Computed values

r2SCAN+rVV10 gives BCl3(ads) on bare monoclinic-phase HfO2(-111) (molecularly adsorbed at 0.76 per nm²) a shortest Cl_ads–Hf_surf bond distance of 2.68 Å, a shortest B_ads–O_surf bond distance of 1.37 Å and a largest Δr(B–Cl) upon adsorption of 0.283 Å.